DFT results

Within HSE06 on r2SCAN geometries, an In atom (neighbours O at 2.07, 2.15, 2.16, 2.20 and 2.23 Å; nearest metal Zn at 3.23 Å; 4.2 Å from the defect) at interstitial H (charge 0; as H on metal; nearest metals Zn at 1.7 Å, In at 1.9 Å, In at 2.8 Å, Zn at 2.9 Å and Zn at 3.0 Å) in a-InGaZnO (In:Ga:Zn = 3:1:2) (remark: a learned potential made the glass; the structure isn't a minimum in HSE06; this method's Ga and In couplings were 30 to 70% too small in two measured radicals; the isotropic part lacks core polarization; this form is never the stable one in HSE06) is found to have an isotropic ¹¹⁵In hyperfine coupling of -126 MHz, a principal ¹¹⁵In hyperfine value (smallest in size) of -121 MHz, a principal ¹¹⁵In hyperfine value (middle in size) of -126 MHz and a principal ¹¹⁵In hyperfine value (largest in size) of -130 MHz.
Within r²SCAN, substitutional selenium on the oxygen site in tetragonal rutile tin dioxide is found to have a unpaired electrons (charge +6) of 0.0, a unpaired electrons (charge +4) of 0.0, a unpaired electrons (charge +2) of 0.0, a unpaired electrons (charge +1) of 1 and a unpaired electrons (charge 0) of 0.0.
the homogeneous gas-phase protolytic reaction between Al(CH₃)₂Cl and HCOOH producing Al(HCOO)(CH₃)Cl and CH₄ was studied in collision theory for hard spheres 5 Å across (remark: not checked against measurements; no saddle was found, and the real rate may be far lower), where its log10 of an upper bound on the rate constant in cm³ molecule⁻¹ s⁻¹ (100 °C, high-pressure limit) equals -9.4, its log10 of an upper bound on the rate constant in cm³ molecule⁻¹ s⁻¹ (200 °C, high-pressure limit) equals -9.3, its log10 of an upper bound on the rate constant in cm³ molecule⁻¹ s⁻¹ (300 °C, high-pressure limit) equals -9.3 and its log10 of an upper bound on the rate constant in cm³ molecule⁻¹ s⁻¹ (400 °C, high-pressure limit) equals -9.3.
orthorhombic Lu₅Au₂Te₂ (Cmce, orthorhombic) (r2SCAN structure, axes b < c < a) was studied in HSE06 (remark: without dispersion, so weakly bound layers or chains may lie too far apart), where its ballistic conductance per area (across the (001) plane) equals 0.245 ×10¹⁵ S/m², its ballistic conductance per area (across the (100) plane) equals 0.101 ×10¹⁵ S/m², its ballistic conductance per area (across the (010) plane) equals 0.216 ×10¹⁵ S/m², its ballistic conductance per area (across the (110) plane) equals 0.199 ×10¹⁵ S/m², its ballistic conductance per area (across the (101) plane) equals 0.224 ×10¹⁵ S/m² and its ballistic conductance per area (across the (011) plane) equals 0.221 ×10¹⁵ S/m².